Computed values

rev-vdW-DF2 gives the (100) facet of CaZn2AlSi (I-4m2, #119) (d_slab = 6.0 Å) (remark: doubtful: it includes the strain energy of another functional's geometry) a surface energy of 1.07 J m⁻². r2SCAN+D3(BJ) predicts that a two-dimensional crystal of RhNbSe2Te2 (Pm, #6) (1 monolayer) has a ⟨dNN⟩ of 2.575 Å, a geometric thickness (center to center of the outermost atoms) of 3.689 Å, a unit-cell edge length a of 3.565 Å and a cell length b of 6.180 Å. GGA-PBEsol predicts that a (100) surface slab of Ir8Rh (~8 Å thick ({110} of the parent cubic lattice), outermost Ir replaced by Co) has a work function φ of 4.55 eV. LAK gives a substitutional lutetium impurity at the magnesium site (Lu(Mg)) in rocksaline MgMoN2 (1/8 substitution) a computed largest eigenvalue gap in the neighborhood of the Fermi level of 0.687 eV and a computed HOMO-LUMO energy gap ΔEHL of 0.000 eV. HSE06 hybrid DFT gives neutral germanium on the zirconium site (Ge(Zr)) (site 1 of 2) in La2Zr2GeO9 (C2/m, #12) (28-atom supercell) a computed largest eigenvalue gap in the neighborhood of the Fermi level of 5.071 eV and a computed HOMO-LUMO energy gap ΔEHL of 5.071 eV. HSE06 hybrid DFT predicts that the neutral molybdenum vacancy (V(Mo)) (10-fold site) in Mo3Si4 (I4/mmm, #139) (35-atom supercell, Si-rich conditions) (remark: doubtful: it includes the strain energy of another functional's geometry) has an E_f of 3.44 eV. r2SCAN-L gives the (110) surface of Ti2InGa (P4/mmm) (4.1 Å film) (remark: doubtful: it includes the strain energy of another functional's geometry) a surface energy of 1.41 J m⁻². r2SCAN meta-GGA gives IrSbP (P21/c) an enthalpy of formation of -0.65 eV/atom. AM05 predicts that ordered Sr2Al1.5Ga1.5 (Amm2, #38) (remark: doubtful: it includes the strain energy of another functional's geometry) has an enthalpy of formation of -0.28 eV/atom. r2SCAN meta-GGA gives the neutral oxygen vacancy (Vac(O)) (site 3 of 8) in HfTi2VO8 (Cm, #8) (36-atom supercell) a total spin magnetic moment of the cell of 5 μ_B and a highest spin magnetic moment among all atomic sites of 1.368 μ_B. GGA-PBEsol predicts that Fe4Al3 (I4/mmm, #139) (remark: without LO-TO splitting) has a highest optical phonon frequency at Γ of 378 cm⁻¹. HSE06 hybrid DFT predicts that a (100) surface slab of YbCuSb2 (~13 Å thick, outermost Yb replaced by Y) has an average DOS within approximately ±0.2 eV of the Fermi level of 0.309 states/eV per atom. GGA-PBEsol gives a neutral Co vacancy in CoAuAgSn2 (P3m1) (30-atom cell, from the pure elements) an E_f of -0.62 eV. SOGGA11 gives Sc2PdAu (P4/mmm) an average DOS within approximately ±0.4 eV of the Fermi level of 0.712 states/eV per atom. r2SCAN meta-GGA predicts that CaMgAuAl (C2/m, #12) has a unit-cell edge length a of 10.49 Å, a cell length b of 4.400 Å, a unit-cell parameter c of 7.647 Å, a calculated density of 5.432 g/cc, a ⟨dNN⟩ of 2.748 Å and a conventional unit cell angle β of 92.49 °. SOGGA predicts that the (100) surface of Ti2MoGe2 (P4/mbm) (13.2 Å film) (remark: doubtful: it includes the strain energy of another functional's geometry) has a surface energy of 2.59 J m⁻². r2SCAN meta-GGA predicts that ordered In0.5Ga0.5As (Pmc21, #26) has an enthalpy of formation of -0.40 eV/atom. DFT-LDA predicts that the (100) facet of LaSnSe (P4/nmm, #129) (d_slab = 16.7 Å) has a work function φ of 3.94 eV. r2SCAN meta-GGA gives Sc4PdAg3 (P4/mmm) an average DOS within approximately ±0.4 eV of the Fermi level of 0.800 states/eV per atom. r2SCAN meta-GGA gives a substitutional aluminum impurity at the tin site (Al(Sn)) in Ti5Ga2Sn (Fmmm, #69) (1/4 substitution) a unit-cell edge length a of 9.700 Å, a cell length b of 9.737 Å, a unit-cell parameter c of 11.53 Å, an average bond length at the dopant site (10 nearest neighbors) of 2.785 Å and a relative change in volume per atom of -0.914 %. GGA-PBEsol gives Hg2ZnS3 (Cmc21, #36) a bulk modulus of 66 GPa. HSE06 hybrid DFT predicts that MgYAgAu (I4/mmm, #139) has a computed energy gap of 0.00 eV. PET-MAD-S 1.6 (machine-learned potential) gives the (001) facet of ScZnSn (Pnma, #62) (d_slab = 12.3 Å) a surface energy of 1.07 J m⁻². GGA-PBEsol gives Cu2NiGeO5 (C2/m, #12) an average DOS within approximately ±0.4 eV of the Fermi level of 0.334 states/eV per atom, a spin polarization near EF of -8.60 % and a highest spin magnetic moment among all atomic sites of 1.524 μ_B.